{"formula": "Ge5Sn", "sg": "P2_1, monoclinic", "xc": "DFT (r2SCAN)", "E_form [eV atom⁻¹]": 0.19}
{"formula": "CaAgRhH6 (calcium silver rhodium hydride)", "sg": "F-43m, cubic", "case": "-1.5% uniaxial strain along [001]", "xc": "DFT (r2SCAN)", "wavenumber of the lowest-lying optical phonon at the Brillouin zone centre (negative if imaginary) [1/cm]": 57.07, "⟨ε_∞⟩": 5.112, "static refractive index n(0) averaged over directions": 2.261, "birefringence (n_e − n_o)": -0.008}